Computed values

Compound	Space group	System	Functional	Remark	Energy of substitution [eV]
LaTiPO	P4/nmm	Zr substituting for La, 1 in 8	HSE06 hybrid DFT	doubtful: it includes the strain energy of another functional's geometry	1.2
GeSbTe3	-	Se substituting for Sb in a sheet, 1 in 8	r2SCAN+SOC	doubtful: it includes the strain energy of another functional's geometry	0.9
Cu2CoGeS4	I-42m	Ga substituting for Ge, 1 in 4	MACE-MPA-0+D3(BJ) (machine-learned potential)	not the ground state	-0.8
SrPt$_{6}$Ga$_{4}$ intermetallic	No. 187	mercury dopant on a gallium site (9-fold site), site fraction 1/12	PET-OMat-S (machine-learned potential)	-	2.7
IrSn2	Fm-3m	Sb substituting for Sn, 1 in 16	PET-OMAD-S (machine-learned potential)	-	0.2
In$_{3}$Ga$_{3}$P$_{2}$Sb$_{4}$	No. 8	lead dopant on an indium site (site 1 of 3), site fraction 1/9	HSE06 hybrid DFT	-	1.1
V$_{3}$Mn$_{4}$Si (vanadium manganese silicide)	No. 166	tungsten dopant on a vanadium site (8-fold site), site fraction 1/12	r2SCAN meta-GGA	doubtful	1.0
Sr2IrCoSi2	P-4m2	Fe substituting for Ir, 1 in 4	AM05	doubtful: it includes the strain energy of another functional's geometry	1.0
MnRhCoGe (manganese rhodium cobalt germanide)	No. 216	palladium dopant on a rhodium site, site fraction 1/8	r2SCAN meta-GGA	-	0.4
Sn$_{5}$Ge$_{4}$Si$_{3}$	No. 156	bismuth dopant on a silicon site (next to 3 Ge and 1 Sn), site fraction 1/9	HSE06 hybrid DFT	doubtful: it includes the strain energy of another functional's geometry	0.0
Ti$_{3}$Ni$_{4}$Ge$_{2}$Si$_{2}$	No. 12	gold dopant on a nickel site, site fraction 1/12	r2SCAN meta-GGA	-	1.7
CaRuFeSi$_{2}$ (calcium ruthenium iron silicide)	No. 119	copper dopant on an iron site, site fraction 1/5	HSE06 hybrid DFT	doubtful: it includes the strain energy of another functional's geometry	-1.6